crystal  case  method  remark  result
gaseous MnO(OH)2  name: dihydroxooxomanganese  CCSD(T)//ωB97X-D3(BJ)  not checked against measurements; spin-contaminated  vertical ionization potential 10.05 eV; vertical electron affinity (VEA) 1.34 eV; AEA 2.23 eV
gaseous Zr(OiPr)3  name: triisopropoxozirconium  ωB97M-V//ωB97X-D3(BJ)  not checked against measurements  vertical ionization potential 5.87 eV; AIE 5.62 eV; vertical electron affinity (VEA) 0.18 eV; AEA 0.28 eV; anion vertical detachment energy 0.29 eV
gaseous Et2S  name: diethyl sulfide  ωB97M-V//ωB97X-D3(BJ)  -  vertical ionization potential 8.45 eV; AIE 8.31 eV
gaseous BF(NH3)  name: amminefluoroboron  ωB97M-V//ωB97X-D3(BJ)  not checked against measurements  vertical ionization potential 9.58 eV; AIE 7.22 eV
gaseous SnCl3(OMe)  name: trichloro(methoxo)tin  ωB97M-V//ωB97X-D3(BJ)  not checked against measurements  vertical ionization potential 10.85 eV; AIE 9.94 eV; vertical electron affinity (VEA) 0.86 eV; AEA 2.23 eV; anion vertical detachment energy 3.46 eV
gaseous NMe  name: methylnitrogen  r2SCAN-D4//ωB97X-D3(BJ)  not checked against measurements  vertical ionization potential 11.05 eV; AIE (cation rearranges) 7.64 eV
gaseous GeI4  name: germanium tetraiodide  PBE0-D3(BJ)//ωB97X-D3(BJ)  -  vertical ionization potential 9.11 eV
gaseous AlMe2(OEt)  name: ethoxodimethylaluminium  r2SCAN-D4//ωB97X-D3(BJ)  not checked against measurements  vertical ionization potential 9.06 eV; AIE 8.68 eV
gaseous HfOCl  name: chlorooxohafnium  PBE0-D3(BJ)//ωB97X-D3(BJ)  not checked against measurements  vertical ionization potential 7.85 eV; AIE 7.71 eV; vertical electron affinity (VEA) 1.76 eV; AEA 1.79 eV; anion vertical detachment energy 1.91 eV
gaseous BH2  name: boron dihydride  CCSD(T)//ωB97X-D3(BJ)  not checked against measurements  vertical ionization potential 9.00 eV; vertical electron affinity (VEA) 0.23 eV
gaseous WCl3Br  name: bromotrichlorotungsten  PBE0-D3(BJ)//ωB97X-D3(BJ)  not checked against measurements  vertical ionization potential 8.24 eV; AIE 8.01 eV; vertical electron affinity (VEA) 1.61 eV; AEA 2.16 eV; anion vertical detachment energy 2.80 eV
gaseous BrCN  name: cyanogen bromide  B2GP-PLYP-D3(BJ)//ωB97X-D3(BJ)  -  vertical ionization potential 11.88 eV; AIE 11.77 eV